Simulation summary

Q: What does r²SCAN give for cubic Mg₂PdHg in #225?
A: The share of sunlight that a flat surface absorbs is 21 %, the plasmonic quality −ε1/ε2 at 800 nm is 0.87, the reflectance at 800 nm is 74 % and the transmittance of daylight through a film 10 nm thick is 23 %.

Q: What does r2SCAN+rVV10 give for TiTe in P63/mmc?
A: The share of sunlight that a flat surface absorbs is 58 %, the plasmonic quality −ε1/ε2 at 532 nm is 0.00, the reflectance at 532 nm is 33 % and the transmittance of daylight through a film 10 nm thick is 45 %.